2×1-reconstructed Si(001), otherwise H-terminated, reaction Si3H8(g) → Si2H5* + SiH3* (dissociative adsorption) at neighbouring atoms of two dimers in one row (bare Ge and bare Ge), lateral cell area of 2.36 nm² by r2SCAN+rVV10 => final-state Si–Ge bond length (shorter of the two bonds formed) 2.37 Å, longer of the two new Si-Ge bond distances in the product 2.40 Å
2×1-reconstructed Ge(001), otherwise H-terminated, reaction Si3H8(g) → SiH(SiH3)2* + H* (dissociative adsorption) at the two atoms of one dimer (bare Ge and bare Ge), lateral cell area of 2.56 nm² by r2SCAN+rVV10 => length of the newly formed Si-Ge bond in the product 2.39 Å, length of the newly formed H-Ge bond in the product 1.54 Å